DFT results

r²SCAN+rVV10 run on Y–Sc co-doped polar o-phase HfO2 (Pca2_1) with Y on 3.12% and Sc on 3.12% of cation sites, compensated by vacancies on 1.56% of O sites, cell and ions relaxed to zero stress, single Hf30YScO63 SQS cell, single-domain state, 1 along the long axis, 3 along P measured from the fluorite phase (remark: not checked against measurements) finished: d33 = -2.0 pm/V, d31 = -2.2 pm/V, d32 = -1.7 pm/V, d15 = -2.1 pm/V, d24 = 6.8 pm/V, d33,f with in-plane substrate clamping, along c = -3.19 pm/V
r²SCAN run on polar orthorhombic (Pca21) ZrO2 with Gd on 3.12% of the cation sites and F on 1.56% of the anion sites, cell and ions relaxed to zero stress, single Zr31GdO63F SQS cell, single-domain state, 1 along the long axis, 3 along P measured from the fluorite phase (remark: not checked against measurements) finished: d33 = -1.9 pm/V, d31 = -3.8 pm/V, d32 = -2.9 pm/V, d15 = -3.8 pm/V, d24 = 8.7 pm/V, d33,f with in-plane substrate clamping, along c = -3.94 pm/V
r²SCAN+rVV10 run on wurtzite Al0.75Sc0.25N co-doped with Ca (4.17% of cation sites) and Si (4.17% of cation sites), 0 GPa, Al32Sc12Si2Ca2N48 quasirandom supercell, single configuration, one polar domain (remark: this method missed its lab check) finished: d33 = 14.5 pm/V, d31 = -5.5 pm/V, d15 = -3.1 pm/V, d33,f with in-plane substrate clamping, along c = 8.87 pm/V
LDA run on Al0.67Sc0.33N (wurtzite), B content 16.7% of cation sites, 0 GPa, Al24Sc16B8N48 quasirandom supercell, single configuration, one polar domain (remark: the same calculation in r2SCAN+rVV10 missed its lab check) finished: d33 = 30.6 pm/V, d31 = -10.7 pm/V, d15 = -2.1 pm/V, d33,f with in-plane substrate clamping, along c = 15.34 pm/V
LDA run on GaN (wurtzite), B content 6.25% of cation sites, 0 GPa, Ga45B3N48 quasirandom supercell, single configuration, one polar domain (remark: the same calculation in r2SCAN+rVV10 missed its lab check) finished: d33 = 2.4 pm/V, d31 = -1.3 pm/V, d15 = -2.9 pm/V, d33,f with in-plane substrate clamping, along c = 1.75 pm/V
r²SCAN run on wurtzite BeO, stress-free, single domain (remark: not checked against measurements) finished: d33 = 0.6 pm/V, d31 = -0.3 pm/V, d15 = -0.2 pm/V, d33,f with in-plane substrate clamping, along c = 0.47 pm/V
GGA-PBEsol run on AlN (wurtzite), Lu content 16.7% of cation sites, 0 GPa, Al40Lu8N48 quasirandom supercell, single configuration, one polar domain (remark: the same calculation in r2SCAN+rVV10 missed its lab check) finished: d33 = 11.5 pm/V, d31 = -4.7 pm/V, d15 = -3.5 pm/V, d33,f with in-plane substrate clamping, along c = 7.25 pm/V
GGA-PBEsol run on Al0.75Sc0.25N (wurtzite), Y content 8.33% of cation sites, 0 GPa, Al32Sc12Y4N48 quasirandom supercell, single configuration, one polar domain (remark: the same calculation in r2SCAN+rVV10 missed its lab check) finished: d33 = 23.9 pm/V, d31 = -9.0 pm/V, d15 = -3.4 pm/V, d33,f with in-plane substrate clamping, along c = 12.61 pm/V
LDA run on wurtzite GaN with Be on 12.5% of the cation sites and Si on 12.5% of the cation sites, stress-free, one quasi-random Ga36Be6Si6N48 cell, single domain (remark: the same calculation in r2SCAN+rVV10 missed its lab check) finished: d33 = 2.2 pm/V, d31 = -1.2 pm/V, d15 = -2.7 pm/V, d33,f with in-plane substrate clamping, along c = 1.62 pm/V
r²SCAN+rVV10 run on wurtzite AlN co-doped with Ca (16.7% of cation sites) and Ti (16.7% of cation sites), 0 GPa, Al32Ca8Ti8N48 quasirandom supercell, single configuration, one polar domain (remark: this method missed its lab check) finished: d33 = 10.0 pm/V, d31 = -4.1 pm/V, d15 = -3.4 pm/V, d33,f with in-plane substrate clamping, along c = 6.12 pm/V
LDA run on polar Pca2₁ phase of ZrO2 with 6.25 cat.% Gd and 6.25 cat.% Ta, cell and ions relaxed to zero stress, single Zr28Gd2Ta2O64 SQS cell, single-domain state, 1 along the long axis, 3 along P measured from the fluorite phase (remark: not checked against measurements) finished: d33 = -3.9 pm/V, d31 = -0.8 pm/V, d32 = -2.7 pm/V, d15 = -1.8 pm/V, d24 = 9.7 pm/V, d33,f with in-plane substrate clamping, along c = -5.14 pm/V
GGA-PBEsol run on O-deficient orthorhombic Pca2_1 Hf0.5Zr0.5O2 with uncompensated vacancies on 3.12% of the O sites, cell and ions relaxed to zero stress, single Hf16Zr16O62 SQS cell, single-domain state, 1 along the long axis, 3 along P measured from the fluorite phase (remark: not checked against measurements) finished: d33 = -3.9 pm/V, d31 = -1.5 pm/V, d32 = -2.2 pm/V, d15 = -2.3 pm/V, d24 = 8.4 pm/V, d33,f with in-plane substrate clamping, along c = -5.17 pm/V